{"formula": "Na2MoBr6", "sg": "R-3", "xc": "DFT-r2SCAN", "density of states within about 0.2 eV of the Fermi level [states/eV per atom]": 0.376, "spin polarisation near the Fermi level [%]": 100, "largest spin moment on one atom [μB]": 1.687}
{"formula": "Nb3Rh", "sg": "Pm-3n", "case": "+0.5% [110] uniaxial strain", "xc": "optPBE-vdW", "density of states within about 0.2 eV of the Fermi level [states/eV per atom]": 0.812, "energy relative to the unstrained cell [meV/atom]": 0.177, "uniaxial stress, positive in tension [GPa]": 0.943}
{"formula": "CaPtSiGe2", "sg": "I4mm", "xc": "DFT-HSE06", "density of states within about 0.2 eV of the Fermi level [states/eV per atom]": 0.279}
{"formula": "ZrNiCuIn", "sg": "F-43m", "xc": "DFT-r2SCAN", "density of states within about 0.2 eV of the Fermi level [states/eV per atom]": 0.411, "mean Fermi velocity [10⁵ m/s]": 4.108}
{"formula": "InSn", "sg": "P4/mmm", "case": "under an applied pressure of 3 GPa", "xc": "DFT-r2SCAN", "density of states within about 0.2 eV of the Fermi level [states/eV per atom]": 0.467, "mean Fermi velocity [10⁵ m/s]": 12.51}
{"formula": "MgSiN2", "sg": "R-3m", "case": "cell parameters taken from MgCN2", "xc": "SOGGA", "density of states within about 0.2 eV of the Fermi level [states/eV per atom]": 0.090}
{"formula": "W3VCN", "sg": "Imm2", "xc": "r²SCAN+rVV10", "density of states within about 0.2 eV of the Fermi level [states/eV per atom]": 0.376}
{"formula": "Cu3GeS4", "sg": "I-42m", "xc": "rev-vdW-DF2", "density of states within about 0.2 eV of the Fermi level [states/eV per atom]": 0.579}
{"formula": "rhombohedral LaFeO3", "sg": "R-3c", "measured": "LaFeO3 (Pnma): ordered moment 4.6 μB (for Fe)", "xc": "DFT-PBEsol", "density of states within about 0.2 eV of the Fermi level [states/eV per atom]": 0.534, "spin polarisation near the Fermi level [%]": -62.52, "largest spin moment on one atom [μB]": 2.499}
{"formula": "D019 Fe3Ga", "sg": "P63/mmc", "case": "(10-10)-plane biaxial strain: +1.6%", "measured": "unstrained Fe3Ga (Fm-3m): ordered moment 1.5 μB (for Fe, 298 K, site A)", "xc": "MS-B86bl", "density of states within about 0.2 eV of the Fermi level [states/eV per atom]": 0.559, "spin polarisation near the Fermi level [%]": -40.26, "largest spin moment on one atom [μB]": 2.462, "energy relative to the unstrained cell [meV/atom]": 1.461, "mean in-plane stress, positive in tension [GPa]": 0.902}
{"formula": "Ru5Al", "sg": "P-62m", "xc": "DFT-HSE06", "density of states within about 0.2 eV of the Fermi level [states/eV per atom]": 0.926}
{"formula": "LaCu2Ga3", "sg": "P6/mmm", "case": "(10-10)-plane biaxial strain: +1.6%", "xc": "DFT-r2SCAN", "density of states within about 0.2 eV of the Fermi level [states/eV per atom]": 0.281, "energy relative to the unstrained cell [meV/atom]": 4.960, "mean in-plane stress, positive in tension [GPa]": 2.788}